First-principles data

According to HSE06 hybrid DFT, Fe2Co3Pt3Ni4 [P-1] (remark: doubtful: it includes the strain energy of another functional's geometry) has a formation energy referenced to the P-1 phases of FePt3Ni2 and FeCo3Ni2 of -17.58 meV atom⁻¹.